Relaxed structures from a DFT study of Sb on Al's site in Ga7AlAs8 (F-43m)

They can include metastable forms and reference structures, such as a clean host or a free molecule. Learned potentials proposed many of the starting structures, and made any amorphous part.

A periodic cell (Al3As32Ga28Sb, charge +2), relaxed in r2SCAN:
64
Lattice="0 11.3396 0 -11.3396 0 0 0 0 11.3396" pbc="T T T"
Ga -8.519 2.819 0.007
As -7.092 1.415 1.414
As -1.409 1.421 1.409
As -9.92 4.247 1.417
As -4.247 4.253 1.397
As -7.083 7.089 1.397
As -1.399 7.107 1.397
As -9.916 9.927 1.409
As -4.228 9.938 1.397
Ga -8.508 0.003 2.827
Ga -2.821 0.008 2.821
Ga -11.332 2.828 2.826
Ga -5.619 2.795 2.79
Ga -2.777 5.624 2.777
Ga -8.536 5.715 2.795
Ga -11.328 8.513 2.82
Ga -5.71 8.559 2.775
As -4.136 7.198 4.134
As -9.926 1.41 4.246
As -4.249 1.4 4.249
As -7.177 4.156 4.177
As -1.398 4.252 4.248
As -9.935 7.087 4.249
As -7.083 9.937 4.247
As -1.397 9.938 4.227
Ga -2.794 2.797 5.62
Sb -5.648 5.689 5.646
Ga -8.538 8.542 5.62
Al -11.338 0 5.677
Ga -5.667 0 5.667
Ga -8.548 2.788 5.729
Ga -11.335 5.669 5.668
Ga -2.776 8.559 5.707
As -7.095 1.388 7.093
As -1.415 1.415 7.091
As -9.947 4.241 7.094
As -1.399 7.089 7.083
As -9.922 9.921 7.088
As -4.246 9.936 7.083
As -4.179 4.156 7.178
As -7.18 7.156 7.179
Ga -2.827 0.004 8.508
Ga -5.732 2.787 8.547
Ga -0.008 2.819 8.517
Ga -8.549 5.604 8.549
Ga -2.793 5.714 8.537
Ga -11.332 8.509 8.507
Ga -5.622 8.543 8.537
Ga -8.517 11.327 8.516
As -9.927 1.407 9.926
As -4.247 1.41 9.926
As -7.095 4.241 9.947
As -1.415 4.247 9.922
As -9.926 7.089 9.926
As -4.25 7.086 9.932
As -7.091 9.921 9.922
As -1.41 9.925 9.914
Al -5.678 -0.001 11.337
Ga -2.826 2.828 11.331
Al -11.337 5.658 11.338
Ga -5.667 5.67 11.333
Ga -8.509 8.51 11.332
Ga -2.823 8.513 11.327
Ga -0.001 11.335 11.338

A periodic cell (Al3As32Ga28Sb), relaxed in r2SCAN with forces of up to 0.15 eV/Å left:
64
Lattice="0 11.3396 0 -11.3396 0 0 0 0 11.3396" pbc="T T T"
Al -0.046 5.67 0.032
Ga -2.846 8.506 0.016
Al -5.682 11.3 0.033
As -7.116 1.395 1.354
As -1.431 1.405 1.414
As -9.956 4.239 1.359
As -4.249 4.254 1.382
As -7.094 7.105 1.38
As -9.947 9.919 1.415
As -1.471 7.074 1.455
As -4.277 9.88 1.459
Ga -5.658 2.772 2.715
Ga -8.578 5.702 2.716
Ga -8.525 0.012 2.807
Ga 0.001 2.826 2.808
Ga -0.033 8.504 2.832
Ga -2.847 11.324 2.832
Ga -2.895 5.643 2.885
Ga -5.699 8.45 2.885
As -7.232 4.124 3.944
As -9.974 1.376 4.24
As -4.255 1.431 4.233
As -1.397 4.251 4.238
As -9.923 7.101 4.233
As -7.096 9.956 4.231
As -1.473 9.88 4.261
As -4.38 6.963 4.366
Ga -8.529 2.824 5.593
Ga -2.742 2.773 5.64
Ga -8.577 8.618 5.633
Ga -5.671 0.019 5.658
Ga -11.331 5.68 5.659
Ga -2.899 8.45 5.688
Al -0.048 11.303 5.663
Sb -5.996 5.356 5.977
As -1.377 1.394 7.093
As -7.067 1.472 7.055
As -9.886 4.279 7.055
As -1.4 7.103 7.086
As -9.955 9.977 7.093
As -4.247 9.954 7.084
As -3.966 4.124 7.211
As -7.232 7.388 7.211
Ga -2.823 0.014 8.511
Ga -8.497 0.053 8.474
Ga -5.604 2.825 8.512
Ga -11.314 2.858 8.479
Ga -8.53 5.742 8.509
Ga -11.335 8.528 8.509
Ga -2.745 5.699 8.563
Ga -5.658 8.618 8.562
As -9.929 1.428 9.906
As -1.378 4.243 9.941
As -7.068 4.281 9.863
As -4.253 7.106 9.906
As -1.429 9.919 9.93
As -7.115 9.98 9.938
As -4.258 1.374 9.962
As -9.974 7.095 9.96
Ga -0.004 0.005 11.33
Ga -2.825 2.827 11.322
Ga -8.496 2.859 11.282
Ga -5.671 5.678 11.313
Ga -8.523 8.528 11.322

A periodic cell (Al7As64Ga56Sb, charge +2), relaxed in r2SCAN:
128
Lattice="-11.3396 0 11.3396 0 11.3396 11.3396 -11.3396 11.3396 0" pbc="T T T"
Ga -2.838 2.837 0.011
Ga -5.67 5.667 0.024
Ga -8.5 8.498 0.009
As -1.417 1.414 1.417
As -4.252 4.249 1.427
As -7.088 7.085 1.426
As -9.923 9.92 1.417
Ga -2.84 0.008 2.839
Ga -0.011 2.837 2.838
Ga -2.838 5.677 2.837
Ga -11.331 8.499 2.839
Ga -5.663 8.501 2.838
Ga -8.503 11.327 2.838
As -12.749 9.931 4.243
As -9.932 12.748 4.242
As -4.253 1.424 4.252
As -1.427 4.25 4.251
As -7.086 4.254 4.255
As -9.916 7.087 4.253
As -4.256 7.083 4.256
As -7.09 9.912 4.253
Ga -5.671 0.022 5.669
Ga -11.317 5.668 5.671
Al -5.671 5.668 5.67
Ga -0.024 5.668 5.669
Ga -8.504 8.501 5.68
Ga -2.838 8.501 5.662
Ga -14.126 8.553 5.723
Al -11.339 11.339 5.679
Ga -5.672 11.314 5.671
Ga -8.555 14.123 5.724
Ga -14.178 14.176 5.678
As -7.088 1.425 7.087
As -9.914 4.25 7.09
As -4.256 4.254 7.085
As -12.735 7.087 7.091
As -7.085 7.084 7.084
As -1.427 7.085 7.087
As -15.591 9.945 7.089
As -9.925 9.923 7.086
As -4.253 9.912 7.089
As -7.09 12.731 7.09
As -12.757 12.755 7.084
As -9.949 15.587 7.09
Ga -8.501 0.008 8.5
Ga -11.329 2.836 8.503
Ga -8.504 5.679 8.503
Ga -11.327 8.517 8.518
Ga -5.68 8.501 8.504
Ga -0.01 8.499 8.5
Ga -8.52 11.325 8.518
Ga -2.839 11.327 8.502
Ga -14.164 11.355 8.517
Ga -17.002 14.176 8.502
Ga -11.357 14.161 8.518
Ga -14.178 17 8.503
Ga -14.126 5.721 8.555
Ga -16.955 8.553 8.555
Ga -5.724 14.123 8.555
Ga -8.555 16.951 8.554
As -9.924 1.413 9.923
As -12.749 4.24 9.931
As -7.09 4.251 9.913
As -15.59 7.088 9.948
As -9.927 7.083 9.925
As -4.254 7.087 9.915
As -18.438 9.93 9.931
As -12.757 9.925 9.924
As -7.087 9.924 9.924
As -1.417 9.92 9.923
As -4.243 12.747 9.931
As -15.598 12.755 9.924
As -9.927 12.755 9.926
As -12.759 15.593 9.923
As -7.09 15.587 9.949
As -9.93 18.435 9.93
Ga -8.503 2.837 11.329
Al -11.341 5.676 11.341
Ga -5.672 5.669 11.316
Ga -8.519 8.517 11.325
Ga -2.84 8.5 11.33
Al -17.001 11.336 11.34
Ga -11.342 11.34 11.341
Al -5.679 11.338 11.339
Ga -14.165 14.161 11.325
Al -11.339 16.997 11.338
Ga -11.34 22.676 11.34
Ga -14.163 8.518 11.355
Ga -8.519 14.161 11.356
As -9.931 4.24 12.749
As -7.092 7.088 12.733
As -4.244 9.93 12.749
As -18.44 12.744 12.745
As -15.592 15.589 12.733
As -12.746 18.435 12.745
As -12.757 7.084 12.756
As -15.595 9.922 12.759
As -9.925 9.925 12.755
As -12.756 12.757 12.755
As -7.085 12.754 12.755
As -9.925 15.593 12.758
Ga -8.555 5.721 14.126
Ga -5.724 8.551 14.125
Ga -16.957 14.119 14.121
Ga -14.124 16.954 14.122
Ga -11.356 8.518 14.162
Ga -14.163 11.327 14.162
Ga -8.519 11.355 14.163
Ga -11.327 14.161 14.164
Ga -5.68 14.175 14.178
Ga -8.504 17 14.178
As -18.518 15.494 15.497
As -15.501 18.513 15.501
As -9.948 7.088 15.588
As -12.76 9.923 15.594
As -7.09 9.945 15.589
As -15.593 12.731 15.592
As -9.926 12.755 15.597
As -12.735 15.589 15.592
Ga -8.555 8.552 16.954
Al -11.341 11.336 17.001
Ga -14.122 14.119 16.956
Ga -8.503 14.176 17.001
Sb -17.014 17.005 17.013
As -9.931 9.929 18.438
As -12.746 12.744 18.44
As -15.497 15.494 18.517
As -18.522 18.52 18.522

A periodic cell (Al7As64Ga56Sb), relaxed in r2SCAN:
128
Lattice="-11.3396 0 11.3396 0 11.3396 11.3396 -11.3396 11.3396 0" pbc="T T T"
As -1.416 1.431 1.408
As -4.25 4.258 1.417
As -7.084 7.094 1.414
As -9.917 9.935 1.411
Ga -2.83 0.013 2.826
Ga -8.5 5.67 2.828
Ga -11.331 8.514 2.826
As -7.081 4.258 4.247
As -9.916 7.093 4.245
As -7.084 9.926 4.245
As -12.72 9.965 4.237
As -9.941 12.746 4.244
As -4.251 1.42 4.252
As -1.415 4.257 4.251
As -4.251 7.09 4.251
Ga -11.327 5.671 5.662
Al -5.664 5.671 5.665
Ga -8.501 8.509 5.667
Ga -14.11 8.559 5.656
Ga -17.004 11.337 5.669
Al -11.328 11.348 5.667
Ga -8.541 14.131 5.676
Ga -14.169 14.175 5.67
As -7.081 1.422 7.082
As -9.912 4.255 7.081
As -4.247 4.257 7.081
As -12.747 7.092 7.075
As -7.078 7.091 7.078
As -1.413 7.091 7.083
As -15.585 9.917 7.082
As -9.919 9.926 7.082
As -4.247 9.925 7.083
As -7.085 12.75 7.083
As -12.75 12.754 7.082
As -9.923 15.591 7.089
Ga -8.504 0.011 8.501
Ga -11.34 2.846 8.497
Ga -14.147 5.687 8.521
Ga -8.497 5.678 8.498
Ga -11.328 8.502 8.499
Ga -5.668 8.507 8.501
Ga -14.168 11.338 8.498
Ga -8.5 11.33 8.504
Ga -16.997 14.175 8.499
Ga -11.34 14.169 8.503
Ga -5.683 14.152 8.525
Ga -14.168 17.009 8.501
Ga -17.012 8.559 8.556
Ga -8.563 17.005 8.566
As -9.922 1.431 9.914
As -12.746 4.262 9.924
As -7.08 4.255 9.913
As -15.593 7.094 9.921
As -9.916 7.087 9.921
As -4.246 7.09 9.916
As -12.751 9.918 9.916
As -7.08 9.923 9.923
As -1.416 9.938 9.913
As -18.431 9.964 9.949
As -15.584 12.754 9.917
As -9.916 12.753 9.92
As -4.25 12.759 9.925
As -12.75 15.592 9.918
As -7.09 15.594 9.929
As -9.955 18.439 9.951
Ga -11.336 0.013 11.332
Ga -14.174 2.847 11.33
Ga -8.502 2.844 11.332
Ga -17.007 5.674 11.34
Al -11.34 5.675 11.329
Ga -19.842 8.513 11.337
Ga -14.167 8.504 11.341
Ga -8.492 8.498 11.337
Ga -2.828 8.515 11.327
Al -17 11.349 11.341
Ga -11.33 11.33 11.336
Al -5.666 11.354 11.322
Ga -14.164 14.169 11.328
Ga -8.5 14.167 11.345
Ga -17 17.007 11.331
Al -11.335 17.004 11.335
As -9.939 4.255 12.731
As -15.586 9.926 12.75
As -4.239 9.963 12.718
As -18.426 12.746 12.728
As -15.579 15.59 12.747
As -12.718 18.44 12.714
As -12.748 7.088 12.754
As -7.071 7.082 12.758
As -9.91 9.915 12.757
As -12.747 12.751 12.75
As -7.08 12.751 12.755
As -9.917 15.592 12.751
Ga -8.532 5.665 14.137
Ga -5.646 8.55 14.12
Ga -16.996 14.134 14.128
Ga -14.104 17.006 14.106
Ga -11.338 2.843 14.168
Ga -14.17 5.677 14.172
Ga -17.001 8.509 14.169
Ga -11.331 8.5 14.175
Ga -19.839 11.349 14.17
Ga -14.163 11.33 14.167
Ga -8.492 11.332 14.176
Ga -11.324 14.167 14.166
Ga -5.669 14.175 14.171
As -18.566 15.427 15.446
As -15.372 18.61 15.389
As -9.91 7.085 15.597
As -12.747 9.923 15.587
As -7.074 9.91 15.593
As -15.585 12.752 15.581
As -9.914 12.752 15.587
As -12.741 15.594 15.579
Ga -11.337 5.671 17.009
Ga -14.168 8.508 17.001
Ga -8.545 8.55 17.023
Ga -17.003 11.336 17.002
Al -11.346 11.354 17.001
Ga -14.144 14.153 16.986
Ga -8.498 14.175 16.999
Sb -17.026 17.087 16.978
As -9.951 9.961 18.428
As -12.744 12.758 18.42
As -15.481 15.482 18.53
As -18.62 18.608 18.64
Ga -11.341 8.514 19.841
Ga -14.175 11.353 19.834

A periodic cell (Al7As64Ga56Sb, charge +1, atomic moments summing to 0.6 μB), relaxed in r2SCAN with forces of up to 0.11 eV/Å left:
128
Lattice="-11.3396 0 11.3396 0 11.3396 11.3396 -11.3396 11.3396 0" pbc="T T T"
Ga -0.002 0.002 0.001
Ga -2.835 2.838 0.004
Ga -5.668 5.669 0.013
Ga -8.504 8.507 0.009
As -1.417 1.42 1.415
As -4.25 4.251 1.421
As -7.087 7.089 1.419
As -9.923 9.927 1.418
Ga -2.834 0.007 2.833
Ga -5.672 2.838 2.839
Ga -0.006 2.837 2.833
Ga -8.501 5.667 2.837
Ga -2.837 5.675 2.837
Ga -11.333 8.506 2.835
Ga -8.502 11.336 2.835
As -12.738 9.944 4.243
As -7.087 9.92 4.25
As -9.941 12.741 4.242
As -4.25 1.419 4.25
As -7.084 4.257 4.254
As -1.421 4.251 4.251
As -9.921 7.089 4.25
As -4.253 7.087 4.253
Ga -5.668 0.011 5.67
Ga -8.499 2.838 5.666
Ga -2.839 2.838 5.672
Ga -11.325 5.667 5.668
Al -5.668 5.673 5.667
Ga -0.012 5.668 5.668
Ga -8.501 8.502 5.672
Ga -14.121 8.552 5.693
Al -11.337 11.341 5.676
Ga -5.667 11.326 5.667
Ga -8.551 14.124 5.696
As -7.088 1.419 7.087
As -9.918 4.25 7.088
As -4.255 4.257 7.083
As -12.741 7.087 7.086
As -7.083 7.086 7.083
As -1.419 7.088 7.087
As -15.592 9.93 7.087
As -9.92 9.921 7.083
As -4.25 9.919 7.087
As -7.088 12.74 7.087
As -12.758 12.757 7.08
As -9.934 15.59 7.088
Ga -8.507 0.011 8.506
Ga -11.336 2.838 8.503
Ga -5.666 2.838 8.498
Ga -14.131 5.697 8.545
Ga -8.5 5.673 8.5
Ga -2.838 5.667 8.5
Ga -11.327 8.51 8.51
Ga -5.672 8.502 8.501
Ga -0.009 8.508 8.504
Ga -14.169 11.348 8.507
Ga -8.511 11.327 8.511
Ga -2.837 11.337 8.502
Ga -5.699 14.129 8.547
Ga -11.349 14.166 8.508
Ga -16.987 8.557 8.561
Ga -8.561 16.985 8.563
As -9.927 1.42 9.925
As -12.743 4.247 9.936
As -7.088 4.25 9.918
As -15.59 7.088 9.935
As -9.919 7.082 9.92
As -4.251 7.089 9.92
As -18.438 9.947 9.944
As -12.756 9.922 9.919
As -7.083 9.92 9.921
As -1.419 9.928 9.922
As -4.244 12.745 9.937
As -15.597 12.757 9.917
As -9.922 12.755 9.923
As -12.757 15.597 9.918
As -7.089 15.591 9.936
As -9.946 18.441 9.945
Ga -8.505 2.837 11.333
Al -11.34 5.678 11.337
Ga -5.668 5.667 11.325
Ga -14.165 8.511 11.348
Ga -8.509 8.509 11.329
Ga -2.835 8.507 11.332
Al -17.001 11.342 11.34
Ga -11.337 11.337 11.338
Al -5.676 11.342 11.335
Ga -14.165 14.164 11.322
Al -11.34 17.003 11.34
Ga -8.508 14.165 11.351
As -9.94 4.245 12.738
As -7.085 7.085 12.744
As -4.244 9.944 12.736
As -18.433 12.742 12.738
As -15.586 15.586 12.739
As -12.738 18.435 12.737
As -12.756 7.083 12.757
As -15.594 9.921 12.755
As -9.918 9.922 12.757
As -12.753 12.756 12.753
As -7.08 12.756 12.759
As -9.918 15.596 12.756
Ga -8.548 5.693 14.128
Ga -5.691 8.552 14.123
Ga -16.977 14.124 14.126
Ga -14.12 16.978 14.12
Ga -17.004 8.503 14.175
Ga -11.345 8.509 14.167
Ga -14.162 11.324 14.163
Ga -8.506 11.346 14.17
Ga -11.321 14.164 14.165
As -15.442 18.564 15.445
As -18.55 15.458 15.466
As -9.931 7.086 15.592
As -12.754 9.92 15.594
As -7.085 9.929 15.594
As -15.585 12.738 15.585
As -9.917 12.755 15.597
As -12.738 15.586 15.585
Ga -14.175 8.502 17.004
Ga -8.559 8.557 16.99
Al -11.342 11.344 17.001
Ga -14.13 14.129 16.975
Sb -17.013 17.034 17.006
As -9.945 9.948 18.438
As -12.743 12.745 18.431
As -15.473 15.468 18.542
As -18.58 18.573 18.583

A periodic cell (Al7As64Ga56Sb), relaxed in r2SCAN:
128
Lattice="-11.3396 0 11.3396 0 11.3396 11.3396 -11.3396 11.3396 0" pbc="T T T"
Ga -5.676 5.671 0.003
As -1.415 1.433 1.408
As -4.255 4.254 1.416
As -7.092 7.091 1.414
As -9.918 9.938 1.413
Ga -2.83 0.013 2.825
Ga -11.331 8.518 2.826
As -9.921 7.09 4.241
As -4.25 7.09 4.248
As -7.089 9.921 4.245
As -12.712 9.974 4.238
As -9.933 12.752 4.244
As -4.253 1.417 4.251
As -7.083 4.258 4.25
As -1.416 4.253 4.253
Ga -14.105 8.557 5.637
Ga -8.499 2.836 5.662
Ga -2.835 2.835 5.671
Al -5.669 5.678 5.664
Ga -8.508 8.505 5.667
Ga -5.67 11.329 5.665
Al -11.33 11.362 5.668
Ga -8.545 14.132 5.693
Ga -11.34 17.008 5.674
As -7.083 1.417 7.083
As -9.919 4.254 7.078
As -4.253 4.259 7.078
As -12.753 7.092 7.071
As -7.086 7.09 7.082
As -1.415 7.089 7.089
As -15.598 9.894 7.072
As -9.928 9.924 7.077
As -4.25 9.92 7.084
As -12.765 12.749 7.087
As -7.094 12.737 7.089
As -9.934 15.586 7.101
Ga -8.508 0.01 8.504
Ga -11.344 2.846 8.498
Ga -5.661 2.837 8.497
Ga -14.169 5.687 8.505
Ga -8.5 5.671 8.499
Ga -11.334 8.501 8.499
Ga -5.67 8.503 8.504
Ga -14.182 11.321 8.492
Ga -8.51 11.319 8.51
Ga -11.355 14.162 8.509
Ga -5.703 14.16 8.52
Ga -14.169 17.003 8.503
Ga -17.03 8.548 8.559
Ga -8.599 16.995 8.601
As -9.925 1.433 9.916
As -12.755 4.267 9.919
As -7.08 4.254 9.917
As -15.602 7.09 9.923
As -9.914 7.088 9.919
As -4.245 7.088 9.917
As -12.756 9.915 9.917
As -7.081 9.919 9.928
As -1.42 9.94 9.913
As -9.923 12.749 9.922
As -15.585 12.752 9.909
As -4.254 12.768 9.913
As -12.752 15.591 9.924
As -7.104 15.588 9.939
As -18.431 9.968 9.954
As -9.968 18.45 9.964
Ga -11.339 0.012 11.334
Ga -14.176 2.847 11.331
Ga -8.504 2.845 11.336
Al -11.343 5.685 11.33
Ga -19.845 8.517 11.338
Ga -14.174 8.504 11.339
Ga -8.492 8.495 11.345
Ga -2.831 8.519 11.327
Ga -11.336 11.33 11.338
Al -17.004 11.361 11.34
Al -5.672 11.366 11.321
Ga -14.168 14.166 11.325
Ga -17 17.009 11.335
Al -11.339 17.016 11.332
Ga -8.511 14.16 11.356
As -9.936 4.263 12.737
As -15.596 9.926 12.746
As -4.245 9.97 12.712
As -18.429 12.752 12.739
As -15.576 15.59 12.745
As -9.928 15.593 12.747
As -12.706 18.453 12.7
As -12.755 7.09 12.758
As -7.066 7.082 12.768
As -9.915 9.912 12.758
As -7.089 12.746 12.766
As -12.752 12.751 12.752
Ga -5.62 8.539 14.125
Ga -16.985 14.134 14.134
Ga -14.07 17.005 14.073
Ga -11.336 2.844 14.169
Ga -14.173 5.671 14.172
Ga -8.515 5.664 14.16
Ga -17.005 8.506 14.167
Ga -11.331 8.498 14.181
Ga -19.84 11.348 14.172
Ga -14.164 11.324 14.165
Ga -8.488 11.314 14.187
Ga -11.322 14.163 14.167
Ga -5.673 14.174 14.174
Ga -8.507 17.004 14.167
As -15.317 18.58 15.356
As -18.53 15.426 15.491
As -9.91 7.082 15.606
As -12.747 9.922 15.594
As -7.066 9.885 15.603
As -15.588 12.739 15.583
As -9.909 12.748 15.586
As -12.741 15.59 15.572
Ga -14.169 8.504 17.005
Ga -8.544 8.536 17.044
Al -11.351 11.364 17.002
Ga -14.158 14.161 16.977
Ga -11.334 17.01 16.998
Sb -17.049 17.155 16.957
Ga -17.007 22.674 17.007
As -9.957 9.965 18.426
As -12.76 12.767 18.42
As -15.539 15.509 18.48
As -18.655 18.568 18.685
Ga -11.343 8.518 19.843
Ga -14.179 11.351 19.835

A periodic cell (Al3As32Ga28Sb), relaxed in r2SCAN with forces of up to 0.23 eV/Å left:
64
Lattice="0 11.3396 0 -11.3396 0 0 0 0 11.3396" pbc="T T T"
Ga -8.506 2.825 0.007
Ga -2.833 2.819 0.005
Ga -5.67 5.661 0.017
Ga -8.512 8.5 0.006
Ga -2.835 8.498 0.034
Ga -0.004 11.33 0.011
As -7.098 1.397 1.41
As -1.422 1.406 1.43
As -9.933 4.233 1.409
As -4.256 4.223 1.42
As -7.108 7.074 1.42
As -1.355 7.058 1.368
As -9.926 9.913 1.429
As -4.277 9.975 1.368
Ga -11.338 2.82 2.841
Ga -5.671 2.787 2.817
Ga -2.766 5.609 2.777
Ga -8.546 5.662 2.818
Ga -0.017 8.5 2.842
Ga -5.723 8.562 2.78
Ga -8.512 11.334 2.843
Ga -2.833 11.31 2.842
As -3.737 7.593 3.748
As -9.905 1.428 4.25
As -7.158 4.175 4.179
As -4.254 1.395 4.261
As -1.41 4.223 4.267
As -9.935 7.079 4.263
As -7.107 9.921 4.267
As -1.355 9.975 4.283
Sb -5.471 5.854 5.487
Al -11.297 0.031 5.686
Ga -8.514 2.818 5.695
Ga -2.807 2.782 5.679
Ga -0.007 5.661 5.679
Ga -8.544 8.523 5.68
Ga -2.765 8.565 5.731
Ga -5.67 11.326 5.68
As -7.086 1.408 7.097
As -1.399 1.395 7.109
As -9.926 4.245 7.096
As -1.409 7.075 7.117
As -9.933 9.93 7.109
As -4.257 9.921 7.117
As -4.165 4.172 7.17
As -7.156 7.162 7.168
Ga -5.684 2.819 8.524
Ga 0 2.825 8.516
Ga -8.514 5.645 8.522
Ga 0.001 8.499 8.523
Ga -8.507 11.334 8.516
Ga -2.833 11.332 8.522
Ga -2.807 5.664 8.556
Ga -5.67 8.523 8.556
As -9.925 1.407 9.934
As -4.241 1.425 9.914
As -7.086 4.246 9.934
As -1.399 4.234 9.943
As -9.904 7.091 9.914
As -4.253 7.079 9.947
As -7.099 9.932 9.942
As -1.422 9.91 9.938
Al -5.677 0.032 11.308
Al -11.298 5.655 11.309

A periodic cell (Al3As32Ga28Sb), relaxed in r2SCAN with forces of up to 0.15 eV/Å left:
64
Lattice="0 11.3396 0 -11.3396 0 0 0 0 11.3396" pbc="T T T"
Ga -0.009 0.011 0.009
Ga -8.515 2.842 0.001
Ga -2.844 2.843 0.008
Ga -5.673 5.67 -0.001
Ga -2.838 8.528 0.006
As -7.11 1.36 1.356
As -1.43 1.424 1.429
As -9.943 4.256 1.413
As -4.262 4.265 1.42
As -7.107 7.094 1.417
As -1.359 7.117 1.358
As -9.932 9.935 1.422
As -4.252 9.941 1.42
Ga -8.524 0.012 2.839
Ga -5.719 2.775 2.762
Ga -0.009 2.843 2.842
Ga -8.595 5.738 2.81
Ga -2.77 5.727 2.769
Ga -0.007 8.528 2.837
Ga -5.742 8.574 2.806
Ga -2.853 0.018 2.852
As -7.296 4.138 4.128
As -4.154 7.277 4.154
As -9.95 1.41 4.258
As -4.269 1.436 4.268
As -1.42 4.265 4.261
As -9.948 7.13 4.279
As -7.127 9.941 4.271
As -1.421 9.941 4.252
Sb -4.972 4.953 4.971
Ga -8.577 2.807 5.731
Ga -2.763 2.776 5.718
Ga -11.338 5.669 5.672
Ga -8.453 8.455 5.744
Ga -2.808 8.575 5.741
Al -11.309 11.297 5.675
Ga -5.67 11.337 5.668
As -6.952 6.972 6.951
As -7.098 1.415 7.097
As -1.358 1.36 7.109
As -9.932 4.282 7.122
As -1.418 7.094 7.105
As -9.902 9.907 7.099
As -4.273 9.942 7.127
As -4.128 4.139 7.296
Ga -8.448 5.766 8.448
Ga -8.521 0.003 8.52
Ga -2.839 0.012 8.523
Ga -0.001 2.841 8.514
Ga -11.335 8.519 8.517
Ga -5.746 8.455 8.452
Ga -5.732 2.807 8.576
Ga -2.81 5.739 8.594
As -9.935 1.429 9.935
As -4.259 1.409 9.949
As -7.122 4.282 9.932
As -1.414 4.256 9.941
As -9.911 7.098 9.911
As -4.28 7.13 9.947
As -7.1 9.907 9.901
As -1.421 9.935 9.931
Al -11.309 5.666 11.307
Ga -8.519 8.52 11.334
Al -5.676 11.297 11.308

A periodic cell (Al3As32Ga28Sb, charge +1, atomic moments summing to 0.5 μB), relaxed in r2SCAN:
64
Lattice="0 11.3396 0 -11.3396 0 0 0 0 11.3396" pbc="T T T"
Al -0.016 5.66 0.013
Ga -2.83 8.506 -0.001
Al -5.676 11.319 0.014
As -7.097 1.396 1.39
As -1.415 1.412 1.415
As -9.94 4.238 1.39
As -4.25 4.243 1.391
As -7.092 7.086 1.391
As -1.423 7.089 1.421
As -9.923 9.921 1.414
As -4.247 9.912 1.421
Ga -8.511 0.004 2.828
Ga -11.331 2.824 2.829
Ga -5.639 2.776 2.762
Ga -2.811 5.624 2.804
Ga -8.557 5.693 2.761
Ga -5.706 8.518 2.806
Ga 0 8.507 2.826
Ga -2.829 11.335 2.827
As -7.204 4.13 4.068
As -4.247 1.411 4.245
As -1.397 4.248 4.249
As -9.924 7.087 4.244
As -4.194 7.135 4.191
As -7.086 9.936 4.246
As -1.423 9.912 4.245
As -9.944 1.391 4.253
Ga -2.767 2.779 5.639
Ga -8.558 8.569 5.637
Ga -5.666 0.005 5.665
Ga -8.53 2.804 5.667
Sb -5.719 5.615 5.725
Ga -11.328 5.67 5.666
Ga -2.813 8.519 5.7
Al -0.015 11.32 5.675
As -7.079 1.424 7.08
As -1.393 1.397 7.095
As -9.91 4.256 7.08
As -1.397 7.085 7.088
As -9.939 9.942 7.095
As -4.249 9.937 7.086
As -4.066 4.127 7.206
As -7.207 7.271 7.204
Ga -8.505 0.01 8.5
Ga -2.828 0.002 8.51
Ga -11.325 2.832 8.5
Ga -5.667 2.803 8.53
Ga -8.532 5.672 8.528
Ga -11.334 8.508 8.511
Ga -2.766 5.693 8.557
Ga -5.643 8.571 8.556
As -9.921 1.415 9.922
As -4.255 1.388 9.942
As -1.391 4.237 9.937
As -7.08 4.257 9.908
As -9.947 7.081 9.942
As -4.248 7.089 9.923
As -7.098 9.945 9.937
As -1.416 9.92 9.924
Ga -8.5 2.836 11.324
Ga -2.827 2.819 11.327
Ga -5.667 5.669 11.326
Ga -8.516 8.509 11.327
Ga 0.001 11.337 11.337

A periodic cell (Al3As32Ga28Sb, charge +2), relaxed in HSE06:
64
Lattice="0 11.3396 0 -11.3396 0 0 0 0 11.3396" pbc="T T T"
Ga -8.515 2.82 0.008
Ga 0.001 11.336 0
As -7.089 1.409 1.413
As -1.411 1.422 1.409
As -9.926 4.247 1.411
As -4.247 4.252 1.401
As -7.083 7.088 1.4
As -1.399 7.101 1.399
As -9.914 9.925 1.41
As -4.235 9.937 1.397
Ga -8.509 0.003 2.829
Ga -2.821 0.004 2.82
Ga -11.332 2.826 2.828
Ga -5.622 2.796 2.791
Ga -2.781 5.627 2.78
Ga -8.54 5.713 2.79
Ga -11.331 8.514 2.821
Ga -5.709 8.556 2.778
As -9.925 1.411 4.25
As -4.247 1.403 4.246
As -7.165 4.172 4.186
As -1.401 4.252 4.246
As -9.932 7.088 4.246
As -4.156 7.181 4.155
As -7.082 9.934 4.247
As -1.399 9.937 4.236
Ga -2.792 2.795 5.62
Ga -8.541 8.545 5.62
Al -11.336 -0.001 5.676
Ga -5.666 0.001 5.664
Ga -8.546 2.79 5.727
Ga -11.335 5.669 5.665
Sb -5.654 5.68 5.656
Ga -2.78 8.556 5.709
As -7.091 1.393 7.091
As -1.414 1.41 7.088
As -9.943 4.244 7.091
As -1.401 7.087 7.082
As -9.925 9.922 7.09
As -4.249 9.935 7.081
As -4.184 4.17 7.166
As -7.166 7.152 7.164
Ga -2.829 0.002 8.508
Ga -5.727 2.79 8.546
Ga -0.007 2.82 8.513
Ga -8.546 5.609 8.545
Ga -2.791 5.714 8.54
Ga -11.334 8.508 8.508
Ga -5.621 8.543 8.539
Ga -8.516 11.33 8.515
As -9.926 1.412 9.925
As -4.249 1.41 9.923
As -7.092 4.244 9.943
As -1.412 4.246 9.924
As -9.925 7.087 9.923
As -4.248 7.088 9.933
As -7.089 9.922 9.923
As -1.411 9.926 9.916
Al -5.676 -0.001 11.334
Ga -2.829 2.827 11.33
Al -11.337 5.661 11.335
Ga -5.666 5.669 11.335
Ga -8.509 8.507 11.331
Ga -2.822 8.514 11.331
